Crystal, System, Method, Remark, Energy relative to the preferred form with site symmetry mmm [eV], ⟨d_NN⟩ around Ce [Å], Distance from Ce to its closest neighboring atom [Å], Longest bond distance from Ce to its first coordination shell [Å], Displacement of the Ce atom from its ideal lattice site [Å]
Ce-doped rutile GeO₂ (P42/mnm) with 2.08% of the Ge sites substituted (7.5×10²⁰ cm⁻³), "periodic array of neutral dopants, at the undoped r2SCAN lattice, a competing form, site symmetry mm2", r²SCAN, not checked against measurements, 0.000, 2.145, 2.116, 2.190, 0.17